Calculated properties

compound; symmetry; case; functional; remark; defect formation energy [eV]
Ta3SnS6; P6_3/mcm, #193; V_Ta^{0} (site 2 of 2), 40-atom cell, μi = μi(pure element); DFT (PBEsol); -; 5.3
rutile MnF2; P42/mnm; neutral Li interstitial, 24-atom cell, Mn-rich; MS2; doubtful: it includes the strain energy of another functional's geometry; 0.4
ZnCd3S4; Cm, #8; Zn_Cd^{0} (site 1 of 3), 32-atom cell, μi = μi(pure element); DFT-LDA; -; -0.5
α-aluminum(III) oxide; -; V_Al^{0}, 40-atom supercell, O-rich conditions; DFT (r2SCAN); doubtful: it includes the strain energy of another functional's geometry; 4.3
Pt3Te5Se; R3, #146; V_Te^{0} (site 2 of 3), 36-atom cell, μi = μi(pure element); DFT (PBE); -; 1.4
scandium orthotantalate (ScTaO4); Cmmm, #65; Sc_Ta^{0}, -1.6% biaxial strain in the (001) plane ({001} in the parent tetragonal cell), 24-atom supercell, referenced to the pure elements; DFT (PBEsol); -; 3.4
NbWS2Se2; P-6m2, #187; Nb_W^{0}, 24-atom cell, μi = μi(pure element); PET-MAD-S 1.6 (machine-learned potential); doubtful: it includes the strain energy of another functional's geometry; -1.3
Ti2CGe MAX phase; P6_3/mmc, #194; V_Ge^{0}, 32-atom cell, μi = μi(pure element); DFT (PBEsol); doubtful; 2.6
MnBi2Se2Te2; P1; neutral Te interstitial, 28-atom cell, from the pure elements; rVV10; -; 1.8
4H-germanium; -; V_Ge^{0} (site 2 of 2), 32-atom cell, μi = μi(pure element); DFT (r2SCAN); doubtful; 2.6
TaWS2Se2; P-6m2, #187; S_Se^{0}, 24-atom cell, μi = μi(pure element); DFT (PBEsol); doubtful: it includes the strain energy of another functional's geometry; -0.7
Sc3InN4; I4/mmm, #139; N_i^{0}, 32-atom cell, μi = μi(pure element); DFT (PBE); -; 3.6
NaH6Al3Se2O14; R-3m, #166; Se_i^{0}, 26-atom cell, μi = μi(pure element); DFT (PBEsol); -; 3.0
magnesium metagermanate (MgGeO3); R32, #155; O_i^{0}, 40-atom cell, μi = μi(pure element); DFT (PBE); doubtful: it includes the strain energy of another functional's geometry; 2.7
Ti2Ge2SeS; P4mm, #99; H_i^{0}, 24-atom cell, μi = μi(pure element); DFT-LDA; -; 1.0
CsCd4As3; R-3m, #166; V_Cs^{0}, 32-atom cell, μi = μi(pure element); DFT (PBEsol); -; 2.1
HfPtBi; I4mm, #107; Hf_i^{0}, 27-atom cell, μi = μi(pure element); DFT (PBE); -; 2.1
Sn3GeSi2N8; Imm2, #44; V_Sn^{0} (6-fold site), 28-atom cell, μi = μi(pure element); DFT (PBEsol); -; 6.9
sodium tetrathiotantalate (Na3TaS4); P-43m, #215; V_Ta^{0}, 32-atom cell, μi = μi(pure element); DFT-LDA; doubtful: it includes the strain energy of another functional's geometry; 9.6
InGa6AlN8; P-42m, #111; V_Ga^{0} (site 1 of 3), 32-atom cell, μi = μi(pure element); PET-OMat-S (machine-learned potential); -; 6.9
Ta5NbN3; Cm, #8; Nb_Ta^{0} (site 3 of 3), 27-atom cell, μi = μi(pure element); LAK; doubtful: it includes the strain energy of another functional's geometry; -0.1
beta-Ge3N4; P63/m; neutral N vacancy (site 2 of 2), 28-atom cell, N-rich; DFT (PBE); -; 2.5
zirconium titanate (ZrTiO4); I4_1/a, #88; O_i^{0}, 24-atom cell, μi = μi(pure element); MACE-MPA-0+D3(BJ) (machine-learned potential); -; 1.6
Ti2CN; R-3m, #166; V_N^{0}, 32-atom cell, μi = μi(pure element); rev-vdW-DF2; doubtful: it includes the strain energy of another functional's geometry; 3.0